First-principles data

With hybrid DFT (HSE06), we obtain for a normal Si-Si bond near the SiO2/Si0.25Ge0.75(001) interface (relaxed Si0.25Ge0.75) (0.7 Å into the Si0.25Ge0.75 from interface 2, at a site bonded to 2 Ge + 1 O + 1 Si) (remark: one site in one model) a total spin magnetic moment (q = 0) of 0.00 Bohr magnetons and a shortest distance across the site, Si-Si (charge state 0) of 2.44 Å. With hybrid DFT (HSE06), we obtain for the Sc_{Hf}-W_{Hf} complex in ordered Hf0.5Zr0.5O2 [No. 7] (atomically ordered alloy, global-minimum geometry for each charge state q) (remark: not checked against measurements) a relaxation volume at charge -1, Fermi level at the top of the valence band of -1.9 Å3 and a relaxation volume of the defect with charge -1, electron chemical potential at the CBM of -3.7 Å3. Calculations on the surface reaction SiH2I2* → SiH2I* + I* on CoSi (100), Co/Si-terminated, carrying 1.9 Cp per nm² beforehand (1.56 nm² of surface per periodic cell) with rev-vdW-DF2 (remark: the barrier may be too high, as the path starts above the reactants' lowest state) yield a transition-state Si–I bond length for the bond being broken of 3.20 Å, a magnitude of the TS imaginary frequency with the slab atoms held fixed of 23 cm-1, a total net Bader charge of the adsorbed species in the TS geometry of -0.39 e and a ΔE_ZPE‡ for the forward reaction of 0.00 eV. Calculations on the etch step *AlF + *O + HF(g) + HF(g) → *AlF-F + *O-H + HF(g), where F is shared with Al (HF splitting its H-F bond over AlF and O, with a second HF as the proton's relay) on Al2O3(1-102) (α phase) with a fluorinated surface of 8.2 terminal and 8.2 bridging F per square nanometre (at a site with one Al that starts bonded to O at 1.83, O at 1.85, O at 1.88, O at 1.94, O at 2.00 and F at 1.93 Å, 1.22 nm² cell) with RPBE//r2SCAN+rVV10 (remark: not checked against measurements; other bonds change too; the product isn't quite the equation's; the surface is metastable, as it has a lower form) yield a net energy change from isolated reactants to isolated products of -1.02 eV, a ΔE_rxn from isolated reactants to adsorbed products (before desorption) of -1.27 eV and a desorption energy E_des of the volatile product of 0.25 eV. With r2SCAN on r2SCAN+rVV10 geometries, we obtain for an Al atom (in C4H10AlO; bonded to O and C, and to 2 O of the surface) of the adsorbed product of the step O-H* + AlMe2(OiPr) → O-AlMe(OiPr)* + CH4 on hydroxylated hexagonal La2O3(0001), with 10.0 OH per nm² (coverage 0.83 per nm²) (remark: one of several forms of this termination; the surface is metastable, as it has a lower form; the product may have lower forms; a little less sure, as it converged slowly) a final-state partial charge on Al from Bader analysis, including the charge of the core hole of 2.74 e and a Bader electrons gained by the adsorbate upon core-hole creation (overestimates the charge transfer) of 0.30. With DFT (r2SCAN), we obtain for an O atom (bonded to 1 Ga and 2 Zn; 3.20 Å from the defect) at interstitial H (charge -1; as a hydroxyl; nearest metals Zn at 2.5 Å, Zn at 2.6 Å, Zn at 2.6 Å, Zn at 2.6 Å and In at 2.7 Å) in amorphous oxide with a metal composition of In:Ga:Zn = 1:1:2 (remark: such values missed their lab check; a learned potential made the glass; it may ionize in a larger cell; metals trap two of the electrons, and in HSE06 such forms are almost never as stable as charge +1; includes a lasting rearrangement of the glass) a C_Q (e²qQ/h) of ¹⁷O of -4.18 MHz and an electric-field-gradient (EFG) asymmetry η of 0.81. Calculations on vacancy-mediated migration of hafnium in ZrSi2 [No. 63] (substitutional on the Zr site, bound to V_Zr, lattice parameters c < a < b, chemical-potential bounds set by elemental phases or spontaneous vacancies, no competing compounds) with PBEsol on r2SCAN geometries (remark: the same calculation in r2SCAN missed its lab check; diffusion in real samples may be far faster) yield an activation energy of diffusion with equilibrium vacancies, Zr-rich of 9.07 eV and an activation energy of diffusion with equilibrium vacancies, Si-rich of 6.79 eV. Calculations on the second intermediate in the aqueous cleavage of the Ge-O bond of Ge(OH)3-OSiH3 (a cluster model of SiGe's oxide) by acid hydrolysis with H3O⁺ (1 further explicit water, etchant at 1 mol/L, associative path; at this point: adduct) with B3LYP-D4/C-PCM yield an interatomic distance r(Ge-O) for the bond to the departing group of 1.950 Å. Calculations on an In atom (bonded to 6 O; 3.60 Å from the defect) at interstitial H (charge +1; as a hydroxyl; nearest metals In at 2.4 Å, In at 2.4 Å, In at 2.5 Å, In at 2.7 Å and In at 3.5 Å) in amorphous In2O3 with LAK on r2SCAN geometries (remark: such values missed their lab check, which had only other elements; a learned potential made the glass; the structure isn't a minimum in HSE06) yield a ¹¹⁵In quadrupolar coupling constant C_Q of 173 MHz. Calculations on a C vacancy near the SiO2/SiC (4H) interface on the polar faces, structure model 3 (SiC side of interface 1 between Si-face 4H-SiC(0001) and SiO2, depth 6.4 Å, site with bonds to 4 Si) with hybrid DFT (HSE06) (remark: one site in one model; this method missed its lab check) yield a vertical +2 → +1 trap level referenced to the VBM of 4H-SiC of 2.06 eV, an E_relax after vertical transition (+2 → +1) of 0.53 eV, a vertical +1 → +2 trap level referenced to the VBM of 4H-SiC of 0.87 eV, an E_relax after vertical transition (+1 → +2) of 0.66 eV and a total mass-weighted displacement, +2/+1 of 2.1 amu^½ Å. Calculations on the V_{Al}-H_{i} complex in wurtzite AlN [No. 186] (charge -1, C1 but nearly Cs symmetry, atom: the defect's H, with 1 N as neighbours) with DFT (r2SCAN) yield a H...N separation to the closest acceptor toward which the N-H bond is directed of 2.49 Å, a R(N···N) to the nearest acceptor faced by the N–H group of 3.29 Å and a ∠N–H···N (nearest acceptor faced by N–H) of 133 °. Calculations on B on Ga's site next to Cd on Ga's site in wurtzite GaN [P63mc] (charge 0, spin 1/2, about C1 symmetry, nucleus: Cd with 4 N at 2.14 to 2.35 Å, part of the defect, 2.35 Å from the atom with the most spin) with DD-PBE0 on HSE06 geometries yield a Voronoi spin population of the atom of 0.038 electrons. Calculations on gaseous C2F3Cl (name: chlorotrifluoroethylene) with G0W0@ωB97X-D3(BJ)//ωB97X-D3(BJ) (remark: not checked against measurements) yield a binding energy of the occupied level numbered 10 from the HOMO, degenerate sets counted once of 20.2 eV, a binding energy of the occupied level numbered 11 from the HOMO, degenerate sets counted once of 20.6 eV, a binding energy of the occupied level numbered 12 from the HOMO, degenerate sets counted once of 22.0 eV, a binding energy of the occupied level numbered 13 from the HOMO, degenerate sets counted once of 25.4 eV, a binding energy of the occupied level numbered 14 from the HOMO, degenerate sets counted once of 28.0 eV and a binding energy of the occupied level numbered 15 from the HOMO, degenerate sets counted once of 39.1 eV. Calculations on the reactant complex of the gas-phase abstraction Ru(cod)(CO)3 + H → Ru(cyclo[CH2CH2CHCHCH2CHCHCH])(CO)3 + H2 (doublet; cod: 1,5-cyclooctadiene) with PW6B95-D3(BJ)//ωB97X-D3(BJ) (remark: not checked against measurements) yield a H − H(separated reactants) at 298 K of -115.8 kJ/mol. With rev-vdW-DF2, we obtain for HF_ads on iridium (100) a ΔZPE of adsorption of 0 eV, a net Bader charge of the adsorbate of -0.07 e, an adsorbate-induced work function change, one adsorbate per 1.19 nm² of 0.49 eV and a highest harmonic vibrational frequency of the adsorbate of 3615 cm-1. Calculations on the band of the C-C stretch of CH3 bonded to C (mixed with the C-C stretch of CH2 bonded to C and Si; one mode per cell) at the reacting site after the step O-H* + O-Si(nPr)Cl2* → (O)2Si(nPr)Cl* + HCl (earlier: Si(nPr)Cl3 binds at O-H and loses Cl as HCl) on amorphous SiO2 surface model (OH coverage = 4.1 nm⁻²) (cell covering 1.5 square nanometres) with r2SCAN+rVV10 (remark: one small patch, and a learned potential made the glass; the product may have lower forms) yield a mean internuclear distance r of the bonds taking part in the stretch of 1.523 Å, a Cartesian interatomic force constant along the bond of 18.4 eV/Å² and a relative weight of the specified vibration in the band of 64 %.